First-principles data

| crystal | space group | case | method | result |
|---|---|---|---|---|
| Lu₄NiAu₃Pb₄ | No. 215 | - | r²SCAN | shear modulus 40 GPa; modulus of elasticity in tension 103 GPa |
| GeB₄O₇ | No. 31 | N_O | the study of a defect in DD-RSH-CAM (with r2SCAN's lattice and size correction) | donor level below the CBM (DD-RSH-CAM) 4.65 eV; defect acceptor level above the VBM (DD-RSH-CAM) 2.33 eV; deepest defect level from the nearest band edge (DD-RSH-CAM) 2.33 eV |
| Ca₂TaVO₆ | No. 14 | - | HSE06 | atomic volume 11.6 A^3/atom |
| CoHf₂₉N₄₀ | No. 12 | neutral Va_N, N-rich | r²SCAN | energy of formation -0.73 eV |
| Mn2FeCoAl4 | C2/m | - | r²SCAN | ΔEf -0.31 eV per atom |
| Li₂Ba₃(O₂)₄ | No. 2 | - | HSE06 | atomic volume 14.6 A^3/atom |
| Y₂Hf₃N₆ | No. 12 | - | r²SCAN | mass density 8.73 g cm⁻³; energy relative to competing phases 32 meV/atom; cohesive energy 6.99 eV per atom |
| Cr₇C₅ | No. 12 | - | r²SCAN | magnetization M 0.00 Bohr magnetons per atom |
| Sr₃SiO | No. 62 | - | r²SCAN | mass density 3.98 g cm⁻³; energy relative to competing phases -19 meV/atom; cohesive energy 4.06 eV per atom |
| Ca3AgO | Pm-3m | - | r²SCAN | bulk modulus 53 GPa |
| Li₂Ni₂Mo₃O₁₂ | No. 2 | - | r2SCAN+U | ferromagnetic stabilization energy relative to the lowest competing magnetic order -2 meV per magnetic atom |
| UNbC₂ | No. 166 | - | r²SCAN | bulk modulus 217 GPa |